Computed values

Q: What does r2SCAN+rVV10//rev-vdW-DF2 give for the splitting of an adsorbed H2 molecule into 2 H adatoms on H-precovered Ru(0001), initial H coverage 13.8 nm⁻² (1.02 nm² cell) (remark: the same calculation in rev-vdW-DF2 missed its lab check on clean surfaces' barriers)?
A: The activation energy from the adsorbed reactant is 0.00 eV, the reverse barrier referenced to the products adsorbed separately is 0.80 eV, the transition-state level on the energy profile, with the gas-phase reactant as zero is -0.39 eV and the ΔΔE_TS (covered − clean, each vs. gas phase) is 0.28 eV.

Task: estimate the RPBE//rev-vdW-DF2 result for the decomposition of surface-bound CH3OH to surface-bound CH2OH and hydrogen adatom on Mo(110).
Answer: activation energy from the adsorbed reactant 0.91 eV and transition-state level on the energy profile, with the gas-phase reactant as zero 0.63 eV